First-principles data

TmFe4Si2 [Pnnm, orthorhombic] | r²SCAN | volume per atom 14 Å³/atom
TlAgPuCl$_5$ [No. 15] | r2SCAN+rVV10 | volume per atom 29 Å³/atom
ScPuO$_5$ [No. 15] | r2SCAN+U | volume per atom 14 Å³/atom
NpPuO$_6$Br$_2$ [No. 12] | r2SCAN+U | volume per atom 21 Å³/atom
La$_6$BiAs$_5$ [No. 12] | r2SCAN+rVV10 | volume per atom 31 Å³/atom
SrCa$_2$Ag$_2$Ge$_2$ [No. 166] | r²SCAN | volume per atom 25 Å³/atom
FrBrCl [I4/mmm] | r2SCAN+rVV10 | volume per atom 42 Å³/atom
K3PaPu2Te6 [C2/m] | r2SCAN+rVV10 | volume per atom 37 Å³/atom
EuNi$_9$Ge$_4$ [No. 140] | r²SCAN | volume per atom 13 Å³/atom
Y$_2$Ir$_3$PdGe$_4$ [No. 115] | r²SCAN | volume per atom 18 Å³/atom
Sr2NiPd4Sn3 [P-4m2] | r²SCAN | volume per atom 22 Å³/atom
Y4Ru3Pt [P4/mmm] | r²SCAN | volume per atom 20 Å³/atom
CsAcF$_4$ [No. 123] | r²SCAN | volume per atom 21 Å³/atom
C$_{18}$H$_{11}$BrCl$_2$N$_2$O [No. 2] | r2SCAN+rVV10 | volume per atom 11 Å³/atom
Mg$_3$ZnSn$_2$ [No. 72] | r²SCAN | volume per atom 23 Å³/atom
Ce$_3$Pu$_2$TaN$_6$ [No. 12] | r²SCAN | volume per atom 15 Å³/atom
Zr$_3$PtP [No. 63] | r²SCAN | volume per atom 20 Å³/atom
Tl3Ce2US6 [C2/m, monoclinic] | r2SCAN+rVV10 | volume per atom 28 Å³/atom
Mg$_2$Ni$_7$P$_4$ [No. 31] | r²SCAN | volume per atom 12 Å³/atom
Ca$_2$AgSn [No. 225] | r²SCAN | volume per atom 26 Å³/atom
Y$_3$CoGa$_3$Sn$_2$ [No. 189] | r²SCAN | volume per atom 22 Å³/atom
AgSF [No. 2] | r²SCAN | volume per atom 17 Å³/atom
Y$_6$PtTe$_3$S$_2$ [No. 12] | r2SCAN+rVV10 | volume per atom 26 Å³/atom
Pt$_6$AuIn [No. 123] | r²SCAN | volume per atom 16 Å³/atom